DFT results

Q: What does an optimally tuned hybrid give for ScAlN2 [Pna21]?
A: The theoretical band gap is 4.66 eV.

Q: What does DFT (r2SCAN) give for the (310) surface of SrRu4Sb12 [Im-3]?
A: The surface energy is 0.93 J/m2.

Task: estimate the hybrid DFT (HSE06) result for PbTm2S4 [Pnma] (remark: 4f moments left out).
Answer: magnetic moment 0.00 μB/atom

Task: estimate the r2SCAN+rVV10 result for Ca2PbSnTe4 [P4/mmm].
Answer: formation energy -1.15 eV/atom